LAK with a full core hole on r²SCAN geometries gives an O atom (neighbours Zn at 1.94 Å (which has 4 O), Ga at 1.95 Å (5 O), Zn at 2.04 Å (4 O), In at 2.17 Å (5 O)) in InGaZnO4 in a low-density amorphous state at 5.24 g/cm³ (pristine structure from quench run 2, 1 eV line broadening, absolute energy scale set by the measured peak of ZnO) (remark: not checked against measurements; a learned potential made the glass) a σ_peak (O K-edge absorption, 1st of 2 peaks) of 0.94 Mb and a cross section at the 2nd of 2 maxima in the O K-edge NEXAFS of 0.98 Mb. r²SCAN+rVV10 gives InMe3 adsorbed on amorphous SiO2 with 4.1 OH per nm² (coverage 0.69 per nm², intact) (remark: this method missed its lab check; one small patch, and a learned potential made the glass; the surface is metastable, as it has a lower form) an adsorption energy E_ads (negative = exothermic) of -0.85 eV. r²SCAN+rVV10//rev-vdW-DF2 predicts that the bond scission of adsorbed CH3CH that gives CH3C* and H* on ruthenium (10-11) (remark: not checked against measurements) has a ΔE_rxn (species adsorbed separately) of -1.03 eV. r²SCAN gives Sb replacing Al in α-Al2O3 in R-3c, No. 167 (overall spin moment 0 μB when the defect charge is 0, 1 μB when it is -1) (remark: this method missed its lab check) a (0/-) CTL above the VBM of 6.03 eV and a (0/-) CTL below the CBM of 1.12 eV. transition-state theory on r²SCAN+rVV10 predicts that RuO4 adsorbed on a full inhibitor layer of 2,2,6,6-tetramethyl-3,5-heptanedione (enol) (bound by Hthd + NH2* → C11H19O2* + NH3; 1.7 per nm²), less one molecule per cell, on amorphous Si3N4 surface with 4.3 NH2 nm⁻² and 4.3 NH nm⁻² (1.16 nm² periodic slab model) (remark: not checked against measurements; one patch of a glass that a learned potential made; the reference layer relaxed to a lower form; the slab has a lower form; with estimated vibrations) has an Arrhenius parameter E_a of molecular desorption at 250 °C of 0.67 eV, a log10(A_des / s⁻¹) for molecular desorption at 250 °C of 15.4, a 150 °C rate constant for desorption as the intact molecule, as log10(k/s⁻¹) of 7.4, a 250 °C rate constant for desorption as the intact molecule, as log10(k/s⁻¹) of 8.9 and a 350 °C rate constant for desorption as the intact molecule, as log10(k/s⁻¹) of 10.0. PBEsol ΔSCF on r²SCAN+rVV10 geometries predicts that an Al atom (in CH3AlCl; bonded to C and Cl, and to Cl of the surface) of reacted AlMe2Cl (split into CH3AlCl2 (with Cl from the slab, with no bond to the surface) and CH3 (on Si)) on Si(100)-(2×1), with one Cl on each dimer atom (coverage 0.85 per nm²) (remark: its lab check passed, but had no case like this; its calibration, in a metal, may not carry over; other products may be lower) has a BE(Al 2p3/2) relative to E_vac of the surface prior to adsorption (single-line experimental calibration) of 80.08 eV. scalar-relativistic LDA predicts that an isolated As⁰–Mo⁰ atom pair (lowest-energy state found, with respect to the isolated atoms) (remark: not checked against measurements) has an interatomic potential energy U(r) at r = 0.7 Å of 638.8 eV, an interatomic potential energy U(r) at r = 0.8 Å of 387.7 eV, an interatomic potential energy U(r) at r = 0.9 Å of 244.6 eV, an interatomic potential energy U(r) at r = 1 Å of 156.4 eV, an interatomic potential energy U(r) at r = 1.1 Å of 100.2 eV and an interatomic potential energy U(r) at r = 1.2 Å of 64.33 eV. HSE06 gives a vacant Zn site in ZnO (charge +1, spin 3/2, about C3v symmetry, nucleus: Zn with 4 O at 1.96 to 1.98 Å, 4.84 Å from the atom with the most spin, mean of 6 alike) (remark: the sign means little, as η is near 1) an eQV_zz/h (⁶⁷Zn) of 2.58 MHz and an asymmetry parameter η of 0.95.